DFT results

## C8H10N4O4 [P-1]
r2SCAN+rVV10 results
NN H–O separation: 0.97 angstrom
NN H–N separation: 1.02 angstrom
NN C–H separation: 1.08 angstrom
NN C–O separation: 1.22 angstrom
NN C–N separation: 1.29 angstrom

## Y12Ni6Au [Im-3]
DFT (r2SCAN) results
first-neighbor distance r(Ni–Ni): 2.36 angstrom
NN Y–Ni separation: 2.66 angstrom
NN Y–Au separation: 3.41 angstrom

## CeFeGeH2 [P6_3/mmc]
DFT (r2SCAN) results
NN Fe–H separation: 1.63 angstrom
NN Fe–Ge separation: 2.41 angstrom
NN Ce–H separation: 2.47 angstrom

## Cu6AuGe2 [Immm]
DFT (r2SCAN) results
first-neighbor distance r(Cu–Cu): 2.40 angstrom
NN Cu–Ge separation: 2.48 angstrom
NN Cu–Au separation: 2.70 angstrom

## CsPt(HF2)F4 [C2]
DFT (r2SCAN) results
NN H–F separation: 1.15 angstrom
NN Pt–F separation: 1.89 angstrom
NN Cs–F separation: 2.98 angstrom

## KMo2S4 [P2]
DFT (r2SCAN) results
NN Mo–S separation: 2.37 angstrom
NN K–S separation: 3.10 angstrom

## UNpZr2N4 [P2/m]
DFT (r2SCAN) results
NN Zr–N separation: 2.28 angstrom
NN U–N separation: 2.44 angstrom
NN Np–N separation: 2.46 angstrom

## Rb2NbPdS4 [Fddd]
r2SCAN+rVV10 results
NN Nb–S separation: 2.31 angstrom
NN Pd–S separation: 2.40 angstrom
NN Rb–S separation: 3.41 angstrom

## Ca13Pt2 [P-1]
DFT (r2SCAN) results
NN Ca–Pt separation: 2.80 angstrom
first-neighbor distance r(Ca–Ca): 3.95 angstrom

## ScHfMo4 [F-43m]
DFT (r2SCAN) results
first-neighbor distance r(Mo–Mo): 2.67 angstrom
NN Hf–Mo separation: 3.13 angstrom
NN Sc–Mo separation: 3.13 angstrom

## Ba2AlBi2 [Ibam]
r2SCAN+rVV10 results
NN Al–Bi separation: 2.90 angstrom
NN Ba–Al separation: 3.47 angstrom

## Sc5AuSb2 [Pbam]
DFT (r2SCAN) results
NN Sc–Au separation: 2.71 angstrom
NN Sc–Sb separation: 2.98 angstrom